Q: What does hybrid DFT (HSE06) give for the C$_{\mathrm{O}}$–C$_{\mathrm{O}}$ complex in monoclinic ZrO$_2$ in P2$_1$/c, No. 14 (charge +1, spin 1/2, on the O site with 3 Zr at a mean 2.09 Å and the O site with 3 Zr at a mean 2.09 Å, about C1 symmetry, nucleus: Zr with 6 O at 2.04 to 2.29 Å and 1 C at 2.36 Å, 3.27 Å from the atom with the most spin) (remark: not checked against measurements)?
A: The quadrupole coupling eQVzz/h of ⁹¹Zr is -26.6 MHz and the field-gradient asymmetry η is 0.59.